First-principles data

## one adsorbed iridium atom at a step with a triangular microfacet (B type) on the (111) surface of copper
transition-state theory on PBEsol with r²SCAN+rVV10's prefactor results
remark: the same calculation in r2SCAN+rVV10 missed its lab check on barriers; the adatom is metastable, as it's lower once it enters or rearranges the surface
hop frequency per pathway along the bottom of the step at 25 °C: 1000 s⁻¹
hop frequency per pathway along the bottom of the step at 100 °C: 76000 s⁻¹
hop frequency per pathway along the bottom of the step at 250 °C: 1e+07 s⁻¹
hop frequency per pathway along the bottom of the step at 400 °C: 1.5e+08 s⁻¹

## stepped Mo(110) surface with a single W adatom at a close-packed step
transition-state theory on PBEsol with r²SCAN+rVV10's prefactor results
remark: the same calculation in r2SCAN+rVV10 missed its lab check on barriers
hop frequency per pathway along the bottom of the step at 25 °C: 0.92 s⁻¹
hop frequency per pathway along the bottom of the step at 100 °C: 290 s⁻¹
hop frequency per pathway along the bottom of the step at 250 °C: 200000 s⁻¹
hop frequency per pathway along the bottom of the step at 400 °C: 7.4e+06 s⁻¹

## a single Ir adatom at a B step (with a triangular microfacet) of Ru(0001)
transition-state theory on r²SCAN+rVV10 with PBEsol's prefactor results
remark: this method missed its lab check on barriers; the slab's magnetism may be an artefact
hop frequency per pathway along the bottom of the step at 25 °C: 0.017 s⁻¹
hop frequency per pathway along the bottom of the step at 100 °C: 11 s⁻¹
hop frequency per pathway along the bottom of the step at 250 °C: 16000 s⁻¹
hop frequency per pathway along the bottom of the step at 400 °C: 880000 s⁻¹

## a single W adatom at a B step (with a triangular microfacet) of Rh(111)
transition-state theory on RPBE with PBEsol's prefactor results
remark: the same calculation in r2SCAN+rVV10 missed its lab check on barriers; the adatom is metastable, as it's lower once it enters or rearranges the surface
hop frequency per pathway along the bottom of the step at 25 °C: 88000 s⁻¹
hop frequency per pathway along the bottom of the step at 100 °C: 2.6e+06 s⁻¹
hop frequency per pathway along the bottom of the step at 250 °C: 1.2e+08 s⁻¹
hop frequency per pathway along the bottom of the step at 400 °C: 1e+09 s⁻¹